{"formula": "amorphous SiO₂ with 4.1×10¹⁴ OH/cm²", "case": "reaction [C4H10O2Si]H* + Hf(NMe2)4 → [C4H10O2Si]Hf(NMe2)3* + HNMe2 (Hf(NMe2)4 = tetrakis(dimethylamido)hafnium) at a full inhibitor layer of butyltrihydroxysilane (bound by Si(nBu)(OH)3 + H* → SiC4H11O2* + H2O; 2.8 per nm²), less one molecule per cell,, surface cell area 1.45 nm², p = 10 Pa", "xc": "transition-state theory on r2SCAN+rVV10", "remark": "not checked against measurements; from a constrained structure, not a true saddle; one patch of a glass that a learned potential made; the slab has a lower form; with estimated vibrations", "log10 of the prefactor of the reaction from the adsorbed state in s⁻¹ (250 °C)": 13.1, "log10 of the rate constant of the reaction from the adsorbed state in s⁻¹ (250 °C)": 12.6}
{"formula": "clean TiN(100)", "case": "reaction Mo(PhEt)2 → Mo(PhEt)* + PhEt* (Mo(PhEt)2 = bis(ethylbenzene)molybdenum) at a full inhibitor layer of 3-hexyne (bound by hexyne → C6H9* + ½ H2; 2.8 per nm²), less one molecule per cell,, surface cell area 1.78 nm², p = 10 Pa", "xc": "transition-state theory on r2SCAN+rVV10", "remark": "not checked against measurements; from a constrained structure, not a true saddle; the inhibitors move aside, over an unknown barrier; with estimated vibrations", "log10 of the prefactor of the reaction from the adsorbed state in s⁻¹ (250 °C)": 12.8, "log10 of the rate constant of the reaction from the adsorbed state in s⁻¹ (250 °C)": -3.2}
{"formula": "clean (110) facet of W", "case": "reaction [C2H3O2]* + MoO2Cl2 → Cl* + [C2H3O2]MoO2Cl* at a full inhibitor layer of acetic acid (bound by AcOH → C2H3O2* + ½ H2; 7.4 per nm²), surface cell area 1.48 nm², p = 10 Pa", "xc": "transition-state theory on r2SCAN+rVV10", "remark": "not checked against measurements; an unconfirmed saddle; the adsorbed precursor is ionized, so this holds only at about one per cell; with estimated vibrations", "log10 of the prefactor of the reaction from the adsorbed state in s⁻¹ (400 °C)": 11.6, "log10 of the rate constant of the reaction from the adsorbed state in s⁻¹ (400 °C)": -3.6}
{"formula": "clean (111) facet of Cu", "case": "reaction RuO4 → RuO3* + O* at a full inhibitor layer of benzenethiol (bound by PhSH → C6H5S* + ½ H2; 5.4 per nm²), surface cell area 1.48 nm², p = 10 Pa", "xc": "transition-state theory on r2SCAN+rVV10", "remark": "not checked against measurements; from a constrained structure, not a true saddle; the adsorbed precursor is ionized, so this holds only at about one per cell; the top may be a constrained point on the way into the layer; with estimated vibrations", "log10 of the prefactor of the reaction from the adsorbed state in s⁻¹ (250 °C)": 12.1, "log10 of the rate constant of the reaction from the adsorbed state in s⁻¹ (250 °C)": -22.4}
{"formula": "clean (110) facet of Mo", "case": "reaction MoCl5 → MoCl4* + Cl* at a full inhibitor layer of acetylacetone (enol) (bound by Hacac → C5H7O2* + ½ H2; 3.3 per nm²), surface cell area 1.54 nm², p = 10 Pa", "xc": "transition-state theory on r2SCAN+rVV10", "remark": "not checked against measurements; each molecule is taken to wait as the bound ion; from a constrained structure, not a true saddle; the adsorbed precursor is ionized, so this holds only at about one per cell; the top may be a constrained point on the way into the layer; with estimated vibrations", "log10 of the prefactor of the reaction from the adsorbed state in s⁻¹ (400 °C)": 12.0, "log10 of the rate constant of the reaction from the adsorbed state in s⁻¹ (400 °C)": 4.1}
{"formula": "amorphous Si₃N₄ with surface densities of 4.3 NH₂ and 4.3 NH per nm²", "case": "reaction [C2H3O2]* + MoO2(acac)2 → acac* + [C2H3O2]MoO2(acac) (MoO2(acac)2 = bis(acetylacetonato)dioxomolybdenum) at a full inhibitor layer of acetic acid (bound by AcOH + NH2* → C2H3O2* + NH3; 4.3 per nm²), less one molecule per cell,, surface cell area 1.16 nm², p = 10 Pa", "xc": "transition-state theory on r2SCAN+rVV10", "remark": "not checked against measurements; a higher saddle may lie on the way; a structure isn't fully relaxed; crowded by its periodic images; from a constrained structure, not a true saddle; its edge-sharing tetrahedra may be unusually reactive; one patch of a glass that a learned potential made; the slab has a lower form; with estimated vibrations", "log10 of the prefactor of the reaction from the adsorbed state in s⁻¹ (250 °C)": 10.7, "log10 of the rate constant of the reaction from the adsorbed state in s⁻¹ (250 °C)": -21.2}
{"formula": "clean (0001) facet of Ru", "case": "reaction [C11H19O2]* + Hf(NMe2)4 → NMe2* + [C11H19O2]Hf(NMe2)3* (Hf(NMe2)4 = tetrakis(dimethylamido)hafnium) at a full inhibitor layer of 2,2,6,6-tetramethyl-3,5-heptanedione (enol) (bound by Hthd → C11H19O2* + ½ H2; 1.9 per nm²), surface cell area 1.57 nm², p = 10 Pa", "xc": "transition-state theory on r2SCAN+rVV10", "remark": "not checked against measurements; from a constrained structure, not a true saddle; with estimated vibrations", "log10 of the prefactor of the reaction from the adsorbed state in s⁻¹ (250 °C)": 8.6, "log10 of the rate constant of the reaction from the adsorbed state in s⁻¹ (250 °C)": -20.1}
{"formula": "amorphous Al2O3 with 7.2 OH per nm²", "case": "reaction SiH3Cl → SiH3* + Cl*, 1.11 nm² cell, gas at 10 Pa", "xc": "transition-state theory on r2SCAN+rVV10", "remark": "this method missed its lab check on sticking probabilities; a lower path may exist; includes a surface proton's move; one patch of a glass that a learned potential made; the slab has a lower form; with estimated vibrations", "log10 of the prefactor of the reaction from the adsorbed state in s⁻¹ (250 °C)": 12.5, "log10 of the rate constant of the reaction from the adsorbed state in s⁻¹ (250 °C)": 0.6}